Calculations on oxygen vacancy near the interface of (110)-oriented GaAs with HfO2 (5.4 Å into the amorphous HfO2 from interface 1, the upper (110) face of GaAs against HfO2, at a site bonded to 3 Hf) with TASK (remark: one site in one model; a metastable level in HSE06; the glass itself may hold the carrier; the same calculation in HSE06 missed its lab check) yield a thermodynamic charge-state transition energy (+1/0) from the valence band top of GaAs of 1.21 eV.
Calculations on a gallium vacancy near the interface of an Al2O3 layer on the Ga-terminated GaAs(001) surface (9.0 Å into the GaAs from interface 2, the lower cation-terminated (001) face of GaAs against Al2O3, at a site bonded to 4 As) with HISS (remark: one site in one model; the same calculation in HSE06 missed its lab check) yield a thermodynamic charge-state transition energy (-2/-3) from the valence band top of GaAs of 0.91 eV.